Computed values

single Cu adatom at an Mg-substituted close-packed step of Cu(100), with every second edge atom replaced by Mg
functional: r2SCAN+rVV10
remark: this method missed its lab check on barriers; the search for paths was incomplete; the adatom is metastable, as it's lower once it enters or rearranges the surface; the added element's arrangement is assumed
hopping barrier on the upper terrace: 0.639 eV
hopping barrier along the step's foot: 0.587 eV
barrier for descending the step by a hop, from its upper edge: 0.742 eV
Ehrlich-Schwoebel barrier by a hop (descent saddle less terrace saddle): 0.239 eV
barrier for descending the step by exchange, from its upper edge: 0.184 eV
Ehrlich-Schwoebel barrier by exchange (descent saddle less terrace saddle): -0.319 eV

single Ir adatom at an Ag-substituted A-type step of Ir(111), with every second edge atom replaced by Ag
functional: DFT-PBEsol
remark: the same calculation in r2SCAN+rVV10 missed its lab check on barriers; the adatom is metastable, as it's lower once it enters or rearranges the surface; the added element's arrangement is assumed
hopping barrier on the upper terrace: 0.633 eV
hopping barrier along the step's foot: 1.317 eV
barrier for descending the step by a hop, from its upper edge: 1.509 eV
Ehrlich-Schwoebel barrier by a hop (descent saddle less terrace saddle): 0.705 eV
barrier for descending the step by exchange, from its upper edge: 0.548 eV
Ehrlich-Schwoebel barrier by exchange (descent saddle less terrace saddle): -0.255 eV

single Rh adatom at an Al-substituted A-type step of Rh(111), with every second edge atom replaced by Al
functional: DFT-PBEsol
remark: the same calculation in r2SCAN+rVV10 missed its lab check on barriers; the added element's arrangement is assumed
hopping barrier on the upper terrace: 0.151 eV
hopping barrier along the step's foot: 0.852 eV
barrier for descending the step by a hop, from its upper edge: 0.927 eV
Ehrlich-Schwoebel barrier by a hop (descent saddle less terrace saddle): 0.437 eV
barrier for descending the step by exchange, from its upper edge: 0.286 eV
Ehrlich-Schwoebel barrier by exchange (descent saddle less terrace saddle): -0.204 eV